Calculations on the point defect Clᵢ in c-Si (in the q = +1 charge state) with PBEsol (partly with r2SCAN force constants) + T-matrix (remark: not checked against measurements; from a small supercell, whose images affect the defect strongly; rough, as an atom is too loosely held to be harmonic) yield a ν_res for phonon scattering of 1.6 THz.
With r2SCAN+rVV10//rev-vdW-DF2, we obtain for bromine adatom layer on the TiN(100) surface exposing both nitrogen and titanium (surface cell area 1.07 nm²) (remark: not checked against measurements) an integral formation energy per adsorbate at 7.5 nm⁻², referred to gaseous Br₂ of -2.05 eV, an integral formation energy per adsorbate at 8.4 nm⁻², referred to gaseous Br₂ of -1.94 eV, an integral formation energy per adsorbate at 9.3 nm⁻², referred to gaseous Br₂ of -1.72 eV and an integral formation energy per adsorbate at 11.2 nm⁻², referred to gaseous Br₂ of -1.43 eV.